Simulation summary

monoclinic TiVSi₄ (P2/c, #13) / LDA / average volume per atom: 13 A^3/atom
InGaS2 (P-3m1), sheet, 3 layers / r²SCAN+D3(BJ) / calculated direct band gap: 1.858 eV
VOTe (Cmmm), (100) surface, 12.8 Å film / GGA-PBE / electronic density of states near the Fermi level (within about 0.2 eV): 0.591 states/eV per atom / spin polarization near the Fermi level: 79.98 % / maximum local spin moment: 1.543 Bohr magnetons
C49 TiSi2 (Cmcm), (001) surface, 8.9 Å film / LDA (remark: doubtful: it includes the strain energy of another functional's geometry) / surface energy per unit area: 2.0 J/m2
NiSi (Pmmn), (001) surface, 14.0 Å film / PET-OMat-S (machine-learned potential) / surface energy per unit area: 1.9 J/m2
BaClBr (P4/nmm), (100) surface, 12.3 Å film / PET-OMAD-S (machine-learned potential) / surface energy per unit area: 0.2 J/m2
monoclinic Mg₅Al₂ (C2/m, #12) / LDA / electronic density of states near the Fermi level (within about 0.4 eV): 0.357 states/eV per atom
lonsdaleite (C), (101̄1)-oriented surface, 4.8 Å film, hydrogen-capped / GGA-PBE / surface energy γ relative to the bulk crystal and gas-phase H₂: -0.947 J/m2
orthorhombic NaTh (Cmmm, #65) / r²SCAN / average volume per atom: 34 A^3/atom
orthorhombic ordered Hf₀.₅Ti₀.₅SiO₄ (Cmmm, #65), neutral F interstitial defect, 24-atom cell / PBE0 (remark: doubtful) / calculated width of the largest electronic gap close to EF: 2.498 eV
CsOs2O6 (I41/amd), K substituting for Cs, 1 in 4 / MACE-MPA-0 (machine-learned potential) / substitution energy E_sub: 0.2 eV
orthorhombic IrCu₂Al₃ (Cmmm, #65), neutral Cu-on-Al antisite defect (8-fold site), 24-atom cell / rSCAN / electronic density of states near the Fermi level (within about 0.4 eV): 0.228 states/eV per atom
Fe2PtPd (Pmmm) / LDA / lowest optical phonon frequency at Γ (imaginary shown as negative): 100.2 cm⁻¹
monoclinic ordered In₀.₅Al₀.₅P₀.₅As₀.₅ (Pm, #6), neutral P monovacancy (site 1 of 3), 24-atom cell, from the pure elements / MACE-MPA-0 (machine-learned potential) / formation energy: 2.8 eV
rhombohedral LaAlO₃(112̄0) slab (R3̄c, #167), 10.7 Å film / PBE+D3 / CBM depth below vacuum: 2.6 eV
hexagonal ZrWC₂ (P6̄m2, #187) / LDA (VWN) / electronic density of states near the Fermi level (within about 0.4 eV): 0.580 states/eV per atom